Simulation summary

crystal; space group; system; theory; result
TlGeI₃; R3m, No. 160; -; DFT-r2SCAN; "density ρ 4.93 g/cm³; energy above the lowest-energy combination of other phases 44 meV atom⁻¹; cohesive energy (E_coh) 2.39 eV atom⁻¹"
CdZn(OH)₄; P2₁, No. 4; NSP calculation; r2SCAN+D4; density ρ 4.58 g/cm³